Computed values

* single copper adatom on the germanium (100)-(2×1) surface with one hydrogen atom bonded to every dimer atom: DFT (PBEsol) (remark: the same calculation in r2SCAN+rVV10 missed its lab check on metal adatoms; the adatom is metastable, as it's lower once it enters or rearranges the surface) adatom adsorption energy E$_{ads}$ (gas-phase atom as zero, negative if bound) -2.050 eV
* GaP, Te–Si defect pair ($\mathrm{Te_{P}}$–$\mathrm{Si_{Ga}}$), defect charge 0, point group C3v: DFT (r2SCAN) average Si–P bond length (3 bonds of the defect Si, 64-site supercell, single k-point) 2.298 Å, total spin magnetic moment 0 Bohr magnetons
* amorphous InGaZnO_x (In/Ga/Zn molar ratio 1/4/1), metal with a share of the trapped electrons at an O vacancy holding one H (charge -1; with two electrons trapped on metals): HSE06 ΔSCF on r2SCAN geometries (remark: not checked against measurements; a learned potential made the glass; without the cell's charged background, about 0.2 eV higher per unit of positive charge; some sites may ionize in a larger cell; some sites include a lasting rearrangement of the glass; most sites are probably less stable than at charge +1) highest Zn 2p core-level shift among 4 Zn sites, relative to the mean Zn 2p binding energy of the defect-free film 0.39 eV
* a-InGaZnO$_4$ cooled at a rate of 3 × 10¹² K/s, Ga atom (bonded to 4 O; 3.60 Å from the defect) at an O vacancy with one H 2.4 Å away (charge -1; as H on metal; the missing O was bonded to 2 Ga and 1 Zn; the metals nearest to the vacant site are Zn at 1.4 Å, Ga at 1.4 Å, Ga at 2.0 Å, Zn at 3.4 Å and Zn at 3.7 Å): LAK on r2SCAN geometries (remark: such values missed their lab check; a learned potential made the glass; it may ionize in a larger cell; metals trap two of the electrons, and in HSE06 such forms are almost never as stable as charge +1) C_Q (e²qQ/h) of ⁷¹Ga 30.2 MHz
* reaction HI* → H* + I* on Ru(0001) precovered with 1.3 PhEt per nm², 1.59 nm² cell, PhEt: ethylbenzene: harmonic transition-state theory on r2SCAN+rVV10//rev-vdW-DF2 (remark: the same calculation in rev-vdW-DF2 missed its lab check on clean surfaces' barriers) lg(k$_{fwd}$/s⁻¹) at 200 °C 10.9, lg(k$_{fwd}$/s⁻¹) at 300 °C 11.2, lg(k$_{fwd}$/s⁻¹) at 400 °C 11.5, common logarithm of the rate constant of the back reaction in s⁻¹ per site, at 300 °C and unit coverages -9.4
* pristine GaN (10$\bar{1}$0) facet, F atom (bonded to Si, and to Ga of the surface; F-Si 1.76 Å, F-surface Ga 2.04 Å) of intact adsorbed SiF4, adsorbed at a surface density of 1.01 × 10¹⁴ per cm²: HSE06 ΔSCF on r2SCAN+rVV10 geometries (remark: its lab check passed, but had no case like this; partly dissociated, with a bond stretched by over 18%) F 1s binding energy (referenced to the vacuum level of the adsorbate-free surface, calibrated to one measured line) 691.09 eV
* interstitial nitrogen at the (310)[001] Σ5 symmetric tilt grain boundary of fluorite NiSi$_2$, Γ = 1/0.92 atoms/nm²: DFT (PBEsol) (remark: not checked against measurements; may depend strongly on the coverage; the fracture surfaces are metastable; the cut leaves faces that lie above the crystal's plain ones) solute-induced change in the work of separation per solute atom in the Rice-Wang model, lowest-energy site on either fracture surface (negative = embrittling) -1.01 eV
* TiN(001)/a-HfO$_2$/TiN(001) MIM structure with 5.2 added oxygen atoms per nm², Ti atom (bonded to 5 N at 2.00 to 2.13 Å and 1 F at 2.17 Å; bonded to the added F; 4.1 Å into the electrode from the electrode's other outer plane) at interstitial F (2.3 Å into the electrode from the electrode's outer plane) in a stack: r2SCAN ΔSCF (remark: atoms' shifts narrowly missed their lab check; one small model of the interface; the stack has a lower, rebuilt form; includes a wider rearrangement of the stack; atoms move off their sites; a lower structure may be missing) Ti 2p BE shift vs. the same atom without the defect -0.09 eV
* InN (000$\bar{1}$) face covered with adsorbed hydrogen, reaction SiH2(g) + H* → SiH3* (insertion in a surface bond) at a surface N atom, 0.75 ML H coverage, 1.30 nm² surface cell: transition-state theory on rev-vdW-DF2//r2SCAN+rVV10 (remark: not checked against measurements; a higher saddle may lie on the way; a lower path may exist) log10 k$_{ads}$→TS (k in s⁻¹) at 400 °C -11.4, log10 k$_{ads}$→TS (k in s⁻¹) at 550 °C -6.8, log10 k$_{ads}$→TS (k in s⁻¹) at 700 °C -3.7
* ferroelectric orthorhombic ZrO$_2$, Fe interstitial: DFT (r2SCAN) (remark: this charge state isn't settled) Q$_{Bader}$(Fe), q = +2 1.18 e, Q$_{Bader}$(Fe), q = 0 0.66 e
* the reaction Al(CH3CH(CH2)CH3)2(acac)* → Al(CH3CH(CH2)CH3)2* + acac* on Al/Cu-terminated η2-CuAl(001) (axes b < c < a), acac: acetylacetonate: harmonic transition-state theory on rev-vdW-DF2 (remark: this method missed its lab check on barriers; only an estimate, as no saddle converged) lg(k$_{fwd}$/s⁻¹) at 200 °C -2.1, lg(k$_{fwd}$/s⁻¹) at 300 °C 0.7, lg(k$_{fwd}$/s⁻¹) at 400 °C 2.7, common logarithm of the rate constant of the back reaction in s⁻¹ per site, at 300 °C and unit coverages 5.5, log10 of the probability of reaction per surface impingement from the gas at 300 °C 0.0
* zinc and tin co-doped GaN, hexagonal BN-like polymorph with planarity enforced, 16.7% and 16.7% of cation sites respectively, zero external stress, random alloy modelled by one Ga$_{32}$Zn$_8$Sn$_8$N$_{48}$ SQS: r2SCAN+rVV10 (remark: the same calculation in HSE06 missed its lab check) calculated band gap (counting any defect levels) 0.68 eV
* wurtzite-type Al$_{0.67}$Sc$_{0.33}$N(0001) capacitor with Ta-terminated TaN(111) electrodes at zero bias, 8 cation planes thick, ordered alloy with zigzag chains of the rarer cation, rock-salt TaN strained to fit the film, abrupt single-domain model, polarized from bottom to top, with one N vacancy in the outermost layer at the bottom interface, one per 55 Å², neutral cell: RPBE on r2SCAN+rVV10 geometries (remark: not checked against measurements; the electrode is strained by up to 5.4%; an electrode reconstructed) energy of vacancy formation (uncorrected, N$_2$ reservoir at 0 K) 2.45 eV
* the reactant complex of the gas-phase oxidative addition Ru(CO)4 + H2S → RuH(SH)(CO)4, singlet: ωB97X-D3(BJ) S–H distance (bond broken in the reaction) 1.34 Å, Mayer bond index of the S-H bond that the reaction cleaves 0.95, separation of the ruthenium and sulfur atoms between which the reaction forms a bond 2.43 Å, ruthenium-sulfur bond order from Mayer analysis for the bond that the reaction forms 0.65, separation of the ruthenium and hydrogen atoms between which the reaction forms a bond 3.13 Å, ruthenium-hydrogen bond order from Mayer analysis for the bond that the reaction forms 0.00
* the gas-phase ligand exchange Rh(acac)(cod) + BCl3 → Rh(cod)Cl + BCl2OC(CH3)(CHC(CH3)(O)), acac: acetylacetonate, cod: 1,5-cyclooctadiene: ωB97X-D3(BJ) length of the reacting Rh–O bond in the first reactant 2.05 Å, BO_Mayer(Rh–O) of the reacting bond in reactant 1 0.70, Hirshfeld stockholder charge of the first reactant's rhodium atom 0.34 e, d(B–Cl) of the reacting bond in the second reactant 1.74 Å, Mayer bond index for the B-Cl bond that reacts in the second reactant 1.33, Hirshfeld charge of the boron atom in the second reactant 0.16 e
* 2×1-reconstructed Si$_{0.5}$Ge$_{0.5}$(100) with one H on each dimer atom, modified by adding O at 19.6 per nm², recoil ejection of H from the surface, H atom 0.63 Å below the topmost atom, with 1 H-O bond to the surface, 5.672 eV recoil along the outward surface normal, 1.22 nm² cell, 0 K, single trajectory: r2SCAN molecular dynamics local magnetic moment in the atomic spheres of the H at 1.78 fs 0.00 Bohr magnetons, local magnetic moment in the atomic spheres of the H at 4.49 fs 0.26 Bohr magnetons, local magnetic moment in the atomic spheres of the H at 9.72 fs 0.35 Bohr magnetons, local magnetic moment in the atomic spheres of the H at 16.61 fs 0.38 Bohr magnetons